Computed values

TiCoCuAl (Pmmm)
functional: EAM (force field)
remark: doubtful: it relaxed to a cell whose proportions differ from the given one's by over 8%; without LO-TO splitting
highest optical phonon frequency at Γ: 302 cm^-1

ordered In₀.₅Ga₀.₅Ni (P4/mmm)
functional: GGA-PBEsol
cell volume per atom: 13.4 A^3/atom